Simulation summary

| crystal | symmetry | functional | remark | formation energy [eV/atom] | experiment |
|---|---|---|---|---|---|
| Fe2SeTe | No. 187 | WC | doubtful: it includes the strain energy of another functional's geometry | -0.02 | - |
| Mn2Co2Al3In | Fmmm | PET-OMat-S (machine-learned potential) | - | -0.17 | - |
| Co3Ni2Cu3Al8 | No. 25 | MACE-MPA-0 (machine-learned potential) | - | -0.47 | - |
| CaC2 | No. 139 | rVV10 | doubtful: it includes the strain energy of another functional's geometry | -0.21 | formation enthalpy = -62.7 kJ/mol, or -0.217 eV/atom (298 K) |